Simulation summary

Task: estimate the PBEsol on r²SCAN geometries result for Sn on Si's site at the extrinsic stacking fault on (111) in SiC in F-43m (charge 0) (remark: not checked against measurements).
Answer: segregation energy (on the site nearest the fault plane, negative if bound) 0.014 eV and segregation energy (on the lowest site near the fault, negative if bound) -0.037 eV

Q: What does PBEsol on r²SCAN geometries give for Li substituting for Ru at the I2 intrinsic stacking fault on (0001) in Ru in #194 (remark: not checked against measurements; the reference site may not be converged)?
A: The segregation energy (on the site nearest the fault plane, negative if bound) is -0.324 eV.